DFT results

| formula | case | method | remark | result |
|---|---|---|---|---|
| gaseous LaCl2(NHMe) | name: dichloro(methylamido)lanthanum | r2SCAN-D4//ωB97X-D3(BJ) | not checked against measurements | first vertical ionization energy 8.65 eV; adiabatic ionization energy (AIE) 7.79 eV; EA_vert 0.91 eV; EA_ad 0.96 eV; vertical detachment energy (VDE) of the anion 1.07 eV |
| gaseous Ni(CO)3(CNMe) | name: tricarbonyl(methyl isocyanide)nickel | ωB97M-V//ωB97X-D3(BJ) | not checked against measurements; the double hybrid and the other functionals disagree | first vertical ionization energy 7.43 eV |
| gaseous InH3(PMe3) | name: trihydrido(trimethylphosphine)indium | B2GP-PLYP-D3(BJ)//ωB97X-D3(BJ) | not checked against measurements | first vertical ionization energy 9.14 eV; IP_ad (cation is a complex of weakly interacting fragments) 6.72 eV |
| gaseous ZrF(NMe2)2 | name: bis(dimethylamido)fluorozirconium | ωB97M-V//ωB97X-D3(BJ) | not checked against measurements | first vertical ionization energy 5.93 eV; adiabatic ionization energy (AIE) 5.83 eV; EA_vert 0.19 eV; EA_ad 0.28 eV; vertical detachment energy (VDE) of the anion 0.27 eV |
| gaseous Mg(OH)(OMe) | name: hydroxo(methoxo)magnesium | PBE0-D3(BJ)//ωB97X-D3(BJ) | not checked against measurements | first vertical ionization energy 9.37 eV; adiabatic ionization energy (AIE) 9.08 eV; EA_ad 0.48 eV; vertical detachment energy (VDE) of the anion 1.05 eV |
| gaseous V(OMe)3 | name: trimethoxovanadium | PBE0-D3(BJ)//ωB97X-D3(BJ) | not checked against measurements | first vertical ionization energy 7.39 eV; adiabatic ionization energy (AIE) 6.58 eV; EA_ad 0.76 eV; vertical detachment energy (VDE) of the anion 1.57 eV |
| gaseous RuCl2(CO)4 | name: tetracarbonyldichlororuthenium | ωB97M-V//ωB97X-D3(BJ) | not checked against measurements | first vertical ionization energy 9.64 eV; adiabatic ionization energy (AIE) 9.16 eV; EA_vert 0.64 eV; adiabatic electron affinity EA_ad (anion fragments into a weakly bound complex) 1.68 eV; VDE (anion optimizes to a loose complex of fragments) 3.21 eV |
| gaseous GeFBr3 | name: tribromofluorogermane | ωB97M-V//ωB97X-D3(BJ) | - | first vertical ionization energy 11.18 eV |
| gaseous NbCl5(NH3) | name: amminepentachloroniobium | PBE0-D3(BJ)//ωB97X-D3(BJ) | not checked against measurements | first vertical ionization energy 10.19 eV; adiabatic ionization energy (AIE) 9.54 eV; EA_vert 2.50 eV; EA_ad 2.85 eV; vertical detachment energy (VDE) of the anion 3.08 eV |
| gaseous SiH2(NEt2)2 | name: bis(diethylamino)silane (BDEAS) | r2SCAN-D4//ωB97X-D3(BJ) | not checked against measurements | first vertical ionization energy 7.28 eV; adiabatic ionization energy (AIE) 7.15 eV |
| gaseous Sn(NMe2)2 | name: bis(dimethylamido)tin | ωB97M-V//ωB97X-D3(BJ) | not checked against measurements | first vertical ionization energy 7.54 eV; adiabatic ionization energy (AIE) 7.11 eV; EA_vert 0.09 eV; EA_ad 0.46 eV; vertical detachment energy (VDE) of the anion 0.75 eV |
| gaseous In(allyl)Me2 | name: (allyl)dimethylindium | r2SCAN-D4//ωB97X-D3(BJ) | not checked against measurements | first vertical ionization energy 7.75 eV; adiabatic ionization energy (AIE) 6.84 eV; adiabatic electron affinity (AEA) for forming the rearranged anion 0.62 eV; vertical detachment energy (VDE) of the structurally rearranged anion 1.23 eV |